Computed values

Within r2SCAN with HSE06's shift, amorphous SbTe4 (remark: a learned potential made the glass) is found to have a refractive index n at λ = 1550 nm of 5.204.
amorphous S-In (15 at.% In, balance S) was studied in r2SCAN with HSE06's shift (remark: a learned potential made the glass), where its refractive index n at λ = 1550 nm equals 2.229.
Within r2SCAN with HSE06's shift, amorphous P11Si7Se82 (remark: a learned potential made the glass) is found to have a refractive index n at λ = 1550 nm of 2.565.
Within r2SCAN with HSE06's shift, amorphous Sb16Te57S27 (remark: a learned potential made the glass) is found to have a refractive index n at λ = 1550 nm of 4.134.
amorphous Se-Sb-As (34 at.% Sb and 23 at.% As, balance Se) was studied in r2SCAN with HSE06's shift (remark: a learned potential made the glass), where its refractive index n at λ = 1550 nm equals 3.711.
Within r2SCAN with HSE06's shift, amorphous Sb-Te (46 at.% Te, balance Sb) (remark: a learned potential made the glass) is found to have a refractive index n at λ = 1550 nm of 5.576.
amorphous Ge-S-As (35 at.% S and 25 at.% As, balance Ge) was studied in r2SCAN with HSE06's shift (remark: a learned potential made the glass), where its refractive index n at λ = 1550 nm equals 3.589.
amorphous Sb-Se-In (32 at.% Se and 20 at.% In, balance Sb) was studied in r2SCAN with HSE06's shift (remark: a learned potential made the glass), where its refractive index n at λ = 1550 nm equals 4.995.
amorphous Se-In (17 at.% In, balance Se) was studied in r2SCAN with HSE06's shift (remark: a learned potential made the glass), where its refractive index n at λ = 1550 nm equals 2.858.
Within r2SCAN with HSE06's shift, amorphous Ge34Te50S16 (remark: a learned potential made the glass) is found to have a refractive index n at λ = 1550 nm of 4.068.
Within r2SCAN with HSE06's shift, amorphous Ge-Se-Si-S (29 at.% Se, 25 at.% Si and 5 at.% S, balance Ge) (remark: a learned potential made the glass) is found to have a refractive index n at λ = 1550 nm of 3.536.
amorphous Se-As (36 at.% As, balance Se) was studied in r2SCAN with HSE06's shift (remark: a learned potential made the glass), where its refractive index n at λ = 1550 nm equals 2.802.
Within r2SCAN with HSE06's shift, amorphous Si-Te-Ge (35 at.% Te and 26 at.% Ge, balance Si) (remark: a learned potential made the glass) is found to have a refractive index n at λ = 1550 nm of 4.084.
Within r2SCAN with HSE06's shift, amorphous Se-Si (11 at.% Si, balance Se) (remark: a learned potential made the glass) is found to have a refractive index n at λ = 1550 nm of 2.460.
amorphous Ge-Te-Sb-Se (28 at.% Te, 26 at.% Sb and 14 at.% Se, balance Ge) was studied in r2SCAN with HSE06's shift (remark: a learned potential made the glass), where its refractive index n at λ = 1550 nm equals 4.697.
Within r2SCAN with HSE06's shift, amorphous Se-Si-As (20 at.% Si and 13 at.% As, balance Se) (remark: a learned potential made the glass) is found to have a refractive index n at λ = 1550 nm of 2.309.